Task: estimate the DFT-r2SCAN result for substitutional N on an O site with added H near the amorphous Al₂O₃/amorphous In₃GaZn₂O₈ interface (0.1 Å into the a-In₃GaZn₂O₈ from interface 1) (remark: one site in one model; includes a wider rearrangement of the stack; an unsure charge correction; its depth differs with its charge; the passivant doesn't stay bonded at the defect; not checked against measurements).
Answer: energy required to remove the H atom to a free neutral atom at fixed defect charge +4 3.12 eV, energy required to remove the H atom to a free neutral atom at fixed defect charge +3 2.57 eV and detachment energy of hydrogen as a free atom when the Fermi level lies at midgap of amorphous In₃GaZn₂O₈ 3.56 eV